Computed values

crystal  case  functional  remark  result
scission of TiI* into Ti* and I* on a Ti5Si3(0001) surface exposing both Si and Ti  -  harmonic transition-state theory on RPBE//rev-vdW-DF2  its magnetic state may differ from rev-vdW-DF2's; the program warned about an electronic state; the saddle has no imaginary mode on a rigid slab  log10 of the backward rate constant in site⁻¹ s⁻¹ at 300 °C and unit coverages 9.3
ZnF2(110)  reaction Zn* + F* + Ga(NMe2)3(g) → Zn(NMe2)* + GaF(NMe2)2(g) at a top Zn atom (originally bonded to 5 F), 1.65 nm² cell  RPBE//r2SCAN+rVV10  not checked against measurements  ligand-uptake reaction energy 0.88 eV
amorphous Si3N4 with 4.3 NH2 and 4.3 NH per 100 Å² of surface  HfCl4 adsorbed on a full inhibitor layer of butanoic acid (bound by nPrCOOH + NH2* → C4H7O2* + NH3; 4.3 per nm²), less one molecule per cell,, lateral cell area: 1.16 nm²  ωB97M-V//r2SCAN+rVV10  not checked against measurements; one patch of a glass that a learned potential made; the slab has a lower form  adsorption energy of the intact molecule, negative when bound -1.66 eV
O vacancy decorated with H and F near the interface of amorphous HfO2 on amorphous In2O3  0.6 Å from interface 1 on the amorphous In2O3 side  DFT-r2SCAN  one site in one model; a lower structure may be missing; its depth differs with its charge; not checked against measurements  binding energy (positive if bound) relative to a free H atom and a free F atom (charge +2 before and after) 8.21 eV; binding energy (positive if bound) relative to a free H atom and a free F atom (Fermi level at the VBM of amorphous In2O3) 8.21 eV; binding energy (positive if bound) relative to a free H atom and a free F atom (Fermi level at mid-gap of amorphous In2O3) 8.21 eV; binding energy (positive if bound) relative to a free H atom and a free F atom (Fermi level at the CBM of amorphous In2O3) 8.21 eV
gas-phase ion-pair formation e⁻ + AcOEt → OAc⁻ + C2H5⁺ + e⁻  parent molecule: ethyl acetate  PBE0-D3(BJ)//ωB97X-D3(BJ)  not checked against measurements  thermochemical onset at 0 K 8.71 eV
the reaction MoO2Cl2* + H* → MoO2Cl* + HCl* on Mo/Si-terminated tetragonal MoSi2(110)  -  optB88-vdW//rev-vdW-DF2  the same calculation in rev-vdW-DF2 missed its lab check; probably too high; only an estimate, as no saddle converged  E_act vs. separately adsorbed reactants 1.72 eV
elementary step H2* → 2H* on Ir(111) in the presence of 7.8 CH* per nm²  simulation cell of 1.03 nm² in the surface plane  rev-vdW-DF2  this method missed its lab check on clean surfaces' barriers; a stray imaginary mode, so a lower structure may lie near; the saddle is mainly another motion than the bond's breaking; the clean surface's value is doubtful  change in transition-state energy from the clean surface, with both energies relative to the gas 0.15 eV
polar orthorhombic (Pca21) HfO2 with Ca on 3.12% of the cation sites and compensating vacancies on 1.56% of the O sites  (111) film at -2% biaxial strain, one quasi-random Hf31CaO63 cell, single domain, axis 1 the long one and 3 along the polarization as counted from fluorite  DFT-r2SCAN  not checked against measurements  stiffness tensor element c44 94 GPa; stiffness tensor element c55 92 GPa; stiffness tensor element c66 132 GPa